First-principles data

When an In atom (bonded to 5 O; 3.81 Å from the defect) at interstitial H (charge -1; as H on metal; nearest metals Zn at 1.6 Å, Zn at 1.7 Å, Zn at 2.9 Å, Zn at 3.1 Å and In at 3.3 Å) in amorphous InGaZnO4 of low density (5.53 g/cm³) is calculated with LAK on r²SCAN geometries (remark: such values missed their lab check, which had only other elements; a learned potential made the glass; usually not the lowest form at this charge), the quadrupole coupling C_Q of ¹¹⁵In is 268 MHz.
When an In atom (bonded to 5 O at 2.03 to 2.25 Å) in amorphous In-Ga-Zn-O (In:Ga:Zn = 2:1:2) (melt-quench model no. 1, without defects) is calculated with LAK on r²SCAN geometries (remark: such values missed their lab check, which had only other elements; a learned potential made the glass), the quadrupole coupling C_Q of ¹¹⁵In is -239 MHz.
We ran r²SCAN on an In atom (bonded to 4 O; 3.35 Å from the defect) at interstitial H (charge -1; as H on metal; nearest metals In at 1.7 Å, Ga at 2.9 Å, In at 3.0 Å, In at 3.4 Å and In at 3.4 Å) in amorphous In-Ga-Zn-O (In:Ga:Zn = 3:1:2) (remark: such values missed their lab check, which had only other elements; a learned potential made the glass; usually not the lowest form at this charge; the sign means little, as η is near 1) and found that its quadrupole coupling C_Q of ¹¹⁵In is -275 MHz and its field-gradient asymmetry η is 0.94.
When an In atom (bonded to 5 O at 2.09 to 2.23 Å) (the lower in coupling of 2 such) in amorphous In-Ga-Zn-O (In:Ga:Zn = 2:2:1) (melt-quench model no. 5, without defects) is calculated with r²SCAN with semicore states (remark: such values missed their lab check, which had only other elements; a learned potential made the glass; the sign means little, as η is near 1), the quadrupole coupling C_Q of ¹¹⁵In is 194 MHz.
When an In atom (with a share of the trapped electrons; neighbours O at 2.15 and 2.18 Å; nearest metal Zn at 2.85 Å; 1.23 Å from the defect) at an O vacancy (charge 0; the missing O was bonded to 1 In and 3 Zn; nearest metals In at 1.2 Å, Zn at 2.0 Å, Zn at 2.4 Å, Zn at 2.8 Å and Zn at 3.3 Å) in amorphous In-Ga-Zn-O (In:Ga:Zn = 3:1:1) is calculated with HSE06 on r²SCAN geometries (remark: such values missed their lab check, which had only other elements; a learned potential made the glass; the sign means little, as η is near 1), the quadrupole coupling C_Q of ¹¹⁵In is 461 MHz and the field-gradient asymmetry η is 0.96.
When an In atom (bonded to 5 O; to 6 O without the defect; 2.43 Å from the defect) at an O vacancy (charge +2; the missing O was bonded to 1 In and 3 Zn; nearest metals Zn at 2.2 Å, In at 2.4 Å, Zn at 2.8 Å, Ga at 3.0 Å and Zn at 3.0 Å) in amorphous In-Ga-Zn-O (In:Ga:Zn = 1:3:6) is calculated with r²SCAN (remark: such values missed their lab check, which had only other elements; a learned potential made the glass), the quadrupole coupling C_Q of ¹¹⁵In is 147 MHz and the field-gradient asymmetry η is 0.26.
We ran r²SCAN on an In atom (bonded to 5 O; to 6 O without the defect; 2.73 Å from the defect) at an O vacancy holding one H (charge -1; as H on metal; the missing O was bonded to 3 In and 1 Zn; nearest metals Zn at 1.8 Å, In at 2.2 Å, In at 2.7 Å, In at 2.8 Å and In at 3.4 Å) in amorphous In-Ga-Zn oxide (In:Ga:Zn = 2:1:1) (remark: such values missed their lab check, which had only other elements; a learned potential made the glass; it may ionize in a larger cell; metals trap two of the electrons, and in HSE06 such forms are almost never as stable as charge +1) and found that its quadrupole coupling C_Q of ¹¹⁵In is -144 MHz and its field-gradient asymmetry η is 0.89.
We ran HSE06 on r²SCAN geometries on an In atom (bonded to 6 O; 2.69 Å from the defect) at interstitial H (charge +1; as a hydroxyl; nearest metals Ga at 2.5 Å, Ga at 2.6 Å, In at 2.7 Å, In at 2.8 Å and In at 2.9 Å) in indium gallium oxide (amorphous, 2 In per 1 Ga) (remark: such values missed their lab check, which had only other elements; a learned potential made the glass) and found that its quadrupole coupling C_Q of ¹¹⁵In is 281 MHz.
We ran r²SCAN on an In atom (bonded to 6 O; 3.82 Å from the defect) at interstitial H (charge -1; as H on metal; nearest metals In at 1.8 Å, In at 2.0 Å, In at 2.9 Å, In at 3.0 Å and Ga at 3.0 Å) in amorphous In-Ga-Zn-O (In:Ga:Zn = 4:1:1) (remark: such values missed their lab check, which had only other elements; a learned potential made the glass; usually not the lowest form at this charge) and found that its quadrupole coupling C_Q of ¹¹⁵In is 270 MHz and its field-gradient asymmetry η is 0.59.
We ran r²SCAN on an In atom (bonded to 5 O; 3.82 Å from the defect) at an O vacancy holding one H (charge +1; as H on metal; the missing O was bonded to 4 In; nearest metals In at 1.8 Å, In at 2.6 Å, In at 2.6 Å, In at 3.6 Å and In at 3.6 Å) in non-crystalline In2O3 (remark: such values missed their lab check, which had only other elements; a learned potential made the glass; includes a lasting rearrangement of the glass) and found that its quadrupole coupling C_Q of ¹¹⁵In is 142 MHz and its field-gradient asymmetry η is 0.75.
We ran LAK on r²SCAN geometries on an In atom (bonded to 5 O; 3.89 Å from the defect) at an O vacancy holding one H (charge +1; as H on metal; the missing O was bonded to 2 In and 1 Ga; nearest metals In at 1.8 Å, In at 2.0 Å, Ga at 2.8 Å, In at 3.6 Å and Ga at 3.7 Å) in amorphous In-Ga oxide (In:Ga = 1:1) (remark: such values missed their lab check, which had only other elements; a learned potential made the glass; includes a lasting rearrangement of the glass; the sign means little, as η is near 1) and found that its quadrupole coupling C_Q of ¹¹⁵In is 212 MHz.
When an In atom (bonded to 6 O; 3.59 Å from the defect) at an O vacancy holding two H (charge 0; as two H on metals; the missing O was bonded to 2 In and 1 Zn; nearest metals Zn at 1.9 Å, In at 2.0 Å, In at 2.1 Å, In at 3.1 Å and In at 3.4 Å) in indium zinc oxide (amorphous, 1 In per 1 Zn) is calculated with LAK on r²SCAN geometries (remark: such values missed their lab check, which had only other elements; a learned potential made the glass; includes a lasting rearrangement of the glass), the quadrupole coupling C_Q of ¹¹⁵In is 220 MHz.